Simulation summary

## Ir(111) on BaO-ended BaTiO3(001) (cubic perovskite structure)
r²SCAN+rVV10 with HSE06 band edges results
electron barrier: 2.53 eV

## tetragonal Y2BiO2(101) on a cubic argon(100) substrate
r²SCAN+rVV10 with HSE06 band edges results
remark: this method failed a lab check: a barrier's change between two metals on one substrate
electron barrier: 2.77 eV
hole barrier: 7.64 eV

## cubic TmTl(110) on a cubic zinc telluride (110) substrate
r²SCAN+rVV10 with HSE06 band edges results
remark: this method failed a lab check: a barrier's change between two metals on one substrate; 4f levels left out
electron barrier: 0.897 eV
hole barrier: 1.14 eV

## cubic silver(100) on an orthorhombic strontium bismuth tantalate (100) substrate
r²SCAN+rVV10 with HSE06 band edges results
remark: this method failed a lab check: a barrier's change between two metals on one substrate
electron barrier: 0.664 eV
hole barrier: 3.07 eV

## P63/mmc Co(10-10) on Imm2 SrSi6N8(010)
r²SCAN+rVV10 with HSE06 band edges results
remark: this method failed a lab check: a barrier's change between two metals on one substrate
electron barrier: 2.51 eV
hole barrier: 1.93 eV

## copper(111) on scheelite-structured barium tungstate (101)
r²SCAN+rVV10 with HSE06 band edges results
electron barrier: 3.08 eV

## Fm-3m Ag(100) on P-43n Ag3PO4(110)
r²SCAN+rVV10 with HSE06 band edges results
remark: this method failed a lab check: a barrier's change between two metals on one substrate
electron barrier: 0.720 eV
hole barrier: 1.05 eV

## tetragonal diiron boride (101) on a cubic lithium zinc nitride (110) substrate
r²SCAN+rVV10 with HSE06 band edges results
remark: this method failed a lab check: a barrier's change between two metals on one substrate
electron barrier: 0.421 eV
hole barrier: 1.48 eV